Formula; Space group; System; Functional; Result
Sc2Hf2N3; C2/m; (001) surface, 10.8 Å film; HISS; theoretical band gap 0.00 eV
Ni2CuAl2; #160; (11-20) face, 5.3 Å thick layer; DFT (r2SCAN); work function 4.36 eV